## Mn2Au8Ga [C2/m]
r2SCAN results
V/N: 17.0 Å³ per atom

## orthorhombic CuHgSBr [Pbam, No. 55]
r²SCAN + SOC results
valence-band spin splitting: 0.00 meV
valence-band spin-splitting coefficient α: 0.00 eV Å
spin splitting ΔCB: 0.00 meV
conduction-band spin-splitting constant α: 0.00 eV Å